With rev-vdW-DF2, we obtain for CdO2C2N2 [No. 164] a theoretical density of 3.10 g/cc and an energy above the lowest-energy combination of other phases of 171 meV/atom.
With DFT-r2SCAN, we obtain for AlGaRu [No. 129] a formation energy from the elements of -0.56 eV atom⁻¹.
With DFT-r2SCAN, we obtain for CdMg2As2 [No. 164] an electron effective mass m* of 0.20 m0.
With r²SCAN+rVV10, we obtain for Al3RbTe5 [No. 8] a formation energy from the elements of -0.69 eV atom⁻¹.
Calculations on MgBeCl4 [P-42c] with r²SCAN+rVV10 yield a computed E_g of 6.16 eV.
With DFT-r2SCAN, we obtain for CuNb10Ti [No. 129] a cell volume per atom of 17.4 Å³/atom.
With DFT-r2SCAN, we obtain for MnZrNaH6 [No. 156] a cell volume per atom of 9.3 Å³/atom.
Calculations on Y2TeF4 [R-3m] with r²SCAN, of the electrons alone, at long wavelengths yield a refr. index of 2.196 and a n_max − n_min of 0.185.